Simulation summary

rev-vdW-DF2//r2SCAN+rVV10 gives the reaction Ru(tmm)(CO)3 → Ru(tmm)(CO)2* + CO (Ru(tmm)(CO)3 = tricarbonyl(trimethylenemethane)ruthenium) on Si(100)-(2×1), with one Cl on each dimer atom (1.18 nm² cell) (remark: not checked against measurements) an energy change of reaction from isolated reactants to adsorbed products of 1.20 eV, a net reaction energy with reactants and products at infinite separation of 1.33 eV and an E_des of the gaseous product of 0.14 eV. HSE06-D3(BJ)//r2SCAN+rVV10 gives the reaction O-[C3H9Si]* + Hf(NMe2)4 → O-Hf(NMe2)3* + [C3H9Si]NMe2 (Hf(NMe2)4 = tetrakis(dimethylamido)hafnium) at a full inhibitor layer of (dimethylamino)trimethylsilane (bound by SiMe3(NMe2) + H* → SiC3H9* + C2H7N; 3.3 per nm²), less one molecule per cell, on Si0.5Ge0.5(100) surface in which each Si–Ge dimer has OH on Si and H on Ge, with the OH alternating between the two sides of the row (1.22 nm² surface unit cell) (remark: not checked against measurements; from a constrained structure, not a true saddle; one random arrangement of the alloy) an E_TS − E(separated reactants) of 1.57 eV and an activation barrier from the adsorbed state of 2.42 eV.